{"compound": "a-InGaZnO₄ at a low density of 5.53 g/cm³", "system": "In atom (neighbours O at 2.03, 2.08, 2.18 and 2.23 Å; H at 1.94 Å; nearest metal In at 3.06 Å; 1.94 Å from the defect) at an O vacancy holding one H (charge +1; as H on metal; the missing O was bonded to 4 In; nearest metals In at 2.2 Å, In at 2.3 Å, In at 2.5 Å, In at 2.5 Å and Ga at 3.5 Å)", "method": "r2SCAN ΔSCF", "remark": "not checked against measurements; a learned potential made the glass; without the cell's charged background, about 0.2 eV higher per unit of positive charge", "ΔBE(In 3d) relative to the In mean in the defect-free film [eV]": 0.46}